Calculated properties

According to DFT-PBEsol, Ga<sub>2</sub>BAs<sub>2</sub>Sb in Imm2 has a lowest optical-branch frequency at the BZ center (negative for an imaginary mode) of 75.82 cm⁻¹.
According to DFT-PBEsol, MoCoSi in F-43m has a lowest optical-branch frequency at the BZ center (negative for an imaginary mode) of 275.8 cm⁻¹.